DFT results

[HSE] polar orthorhombic hafnium oxide (Pca2_1, no. 29), N replacing O complexed with N replacing O, charge +3, spin 1/2, on the O site with 3 Hf at a mean 2.10 Å and the O site with 4 Hf at a mean 2.18 Å, about C1 symmetry, nucleus: Hf with 6 O at 1.96 to 2.35 Å and 2 N at 2.21 to 2.70 Å, 2.7 Å from the atom with the most spin (remark: the electron may be partly the host's own; the isotropic part lacks core polarization): smallest-magnitude principal value of the ¹⁷⁷Hf hyperfine tensor = 60.6 MHz, ¹⁷⁷Hf A-tensor eigenvalue of intermediate magnitude = 61.2 MHz, ¹⁷⁷Hf principal hyperfine coupling constant (largest in magnitude) = 81.6 MHz
[HSE] HfZrO4 (Pc), N on O's site next to Y on Zr's site, polar orthorhombic phase, Hf and Zr in alternate (001) planes, charge +1, spin 1/2, on the O site with 2 Hf and 1 Zr at a mean 2.11 Å, about C1 symmetry, nucleus: Hf with 6 O at 2.01 to 2.20 Å and 1 N at 2.16 Å, 2.16 Å from the atom with the most spin (remark: the isotropic part lacks core polarization): smallest-magnitude principal value of the ¹⁷⁷Hf hyperfine tensor = -11.0 MHz, ¹⁷⁷Hf A-tensor eigenvalue of intermediate magnitude = -12.3 MHz, ¹⁷⁷Hf principal hyperfine coupling constant (largest in magnitude) = -12.4 MHz